According to r²SCAN, the Ag-B pair (Ag on Cu's site and interstitial B) in Cu (Fm-3m) (108-site supercell, 4.07 Å apart, sharing 1 host neighbour, B beside 6 Cu) has a V<sub>rel</sub>(pair) − ΣV_rel(isolated defects) of 0.0 Å3, a maximum displacement d<sub>max</sub> of the host atoms of 0.20 Å, a q<sub>Bader</sub>(Ag) of -0.18 e, a closest Ag-Cu contact of 2.55 Å, an off-centre shift of silver relative to its lattice site of 0.03 Å and a q<sub>Bader</sub>(B) of -0.24 e.
At the HSE06-D3(BJ)//r²SCAN+rVV10 level, the etch step (*GeF)(*Si)2SiF + F2(g) → (*Si)2SiF2 + *GeF2 (F2 breaking the Si-Ge dimer bond) on Si<sub>0.5</sub>Ge<sub>0.5</sub>(100)-2×1 with one F saturating the dangling bond of each dimer atom (initial d(Si–F) = 1.59 Å, d(Si–Si) = 2.35 and 2.35 Å, d(Si–Ge) = 2.47 Å at the reacting Si, 2.47 Å bond cleaved, 1.22 nm² supercell) (remark: not checked against measurements; one random arrangement of the alloy) shows an energy change on forming the product from the separated reactants of -7.46 eV.
According to rev-vdW-DF2, an ordered monolayer of the carboxylic acid C9H18O2 (R-COOH → RCOO* + H*, R = octyl, H* on a surface anion) on clean anatase TiO<sub>2</sub>(101) surface (remark: this kind of calculation missed its lab check) has a molecular areal density of lowest energy per molecule (candidates 2.58, 3.45 and 5.17) of 3.45 molecules/nm².
According to r²SCAN+rVV10, HfO<sub>2</sub>:La (Pca2₁, 6.25% cation-site substitution, 1.56% of O sites vacant for charge balance) ((111) film, +3% biaxial strain, Hf<sub>30</sub>La<sub>2</sub>O<sub>63</sub> SQS cell, homogeneous polarization switching via Pbcm with O crossing the cation planes) has a mean anion displacement between the two polarization states, relative to the cations of 0.798 Å and a path-averaged effective charge of an anion of -2.05 e.
According to PBEsol on r²SCAN+rVV10 geometries, the RhAl/Ga<sub>0.67</sub>Sc<sub>0.33</sub>N/RhAl stack in short circuit ((0001)-oriented wurtzite film, Al-terminated (001) electrodes) (t = 8 cation layers, ordered zigzag chains of minority cations, RhAl (CsCl type) strained to film, monodomain, abrupt interfaces) (remark: the same calculation in r2SCAN+rVV10 missed its lab check; includes any change in the interface's bonding) has an electron barrier with polarization pointing away from the electrode minus that with it pointing toward the electrode of -1.12 eV.
According to HSE06, an extra carbon atom in an interstitial position near the Al<sub>2</sub>O<sub>3</sub>/SiC(0001) boundary (4H polytype) (3.1 Å deep in amorphous Al<sub>2</sub>O<sub>3</sub>, counted from interface 1 (Si face (0001) of 4H-SiC), coordinated by 1 Al and 2 O at charge +2, by 4 Al at charge -4) (remark: one site in one model; a metastable level; its depth differs with its charge; this method missed its lab check; includes rebonding) has a fixed-geometry +2 → +1 level above the valence-band edge of 4H-SiC of 2.75 eV, an energy gained by relaxing the defect in charge state +1 from the geometry of charge state +2 of 1.65 eV and a ΔQ between the relaxed geometries of charge states +2 and +1 of 3.9 amu^½ Å.
According to HSE06, Bi<sub>P</sub> in zinc blende AlP has a highest stable charge q of 1 e and a lowest charge state that is stable of 0.00 e.
According to r²SCAN+rVV10, a gain peak (mostly the C-H stretch of CH bonded to two C and Hf) in the infrared difference spectrum (after less before, reacting groups only, field normal to the surface, 20 cm-1 line width) of the step O-Hf(C5H5)2Cl* + H2O → O-Hf(C5H5)2(OH)* + HCl (earlier: HfCp2Cl2 binds at O-H and loses Cl as HCl) on α-cristobalite SiO2(101) with 4.9 single silanols per nm² (1.6 nm² cell) (remark: not checked against measurements; the product may have lower forms) has a ΔI<sub>IR</sub> gained per cell (equal-height single line) of 180 km/mol.